Computed values

1. CrMo₅ (C2/m, #12), ε = +1% along [010], all other strain components zero: OFR2 computed band gap 0.00 eV
2. C14H18Ag2Cl4N2 (C2/m): HISS computed band gap 1.73 eV
3. ZrVSb (I4/mmm): r2SCAN volume 19.5 Å³ per atom
4. C₈H₁₂S₄ (P1̄, #2): rVV10 shear modulus (Hill average) 5.57 GPa, Young's modulus (Hill average) 14.50 GPa, Poisson's ratio (Hill average) 0.301
5. Zn₄BeMgSe₆ (P3m1, #156): PBEsol formation energy -0.74 eV per atom
6. ordered Mg₀.₅Zn₀.₅Se (R3m, #160), (101̄0)-plane biaxial strain: +2.4%: sX-LDA computed smallest direct gap 2.206 eV
7. ordered Hg₀.₂₅Zn₀.₇₅S₀.₂₅Se₀.₇₅ (Cm, #8), (001)-plane biaxial strain: -1.2%: Stillinger-Weber (force field) volume 23.0 Å³ per atom
8. C (R3̄m, #166), -0.5% [0001] uniaxial strain: HSE12s computed band gap 0.00 eV [measured: unstrained C (phase not stated): band gap 5.5 eV (293 K, insulating carbon)]
9. ordered In₀.₇₅Ga₀.₂₅As₀.₅Sb₀.₅ (Fmm2, #42), +1.5% (001) biaxial strain, out-of-plane dimension fixed: LDA energy relative to the unstrained cell 4.813 meV/atom, mean in-plane stress, positive in tension 1.699 GPa
10. ReRh₃As₄ (Pm, #6), (001)-plane biaxial strain: -1%: r2SCAN density of states within about 0.2 eV of the Fermi level 0.482 states/eV per atom, energy relative to the unstrained cell 2.551 meV/atom, mean in-plane stress, positive in tension -2.736 GPa
11. n-butane (C₄H₁₀), at 4 gigapascals: HSE06+D3 (remark: doubtful) mean electron effective mass 1.87 electron masses
12. Zr₂GeP₃ (P4̄m2, #115): PBEsol density of states within about 0.2 eV of the Fermi level 0.295 states/eV per atom
13. CuV₆TeSe (P6̄, #174): r2SCAN density 7.269 g/cm³, mean distance to the nearest neighbour 2.458 Å, lattice constant a 6.714 Å, lattice constant c 3.369 Å, mean distance from the V site to its first shell of neighbours 2.768 Å
14. ZrFeMnGe₂ (I4̄m2, #119), (110)-plane biaxial strain: +3%: PBEsol volume 15.4 Å³ per atom
15. ordered PbHgS₀.₅Te₁.₅ (P3m1, #156): PBEsol formation energy -0.11 eV per atom
16. Y₂Mg (I4/mmm, #139), (100)-plane biaxial strain: +0.75%: HSE06 computed band gap 0.00 eV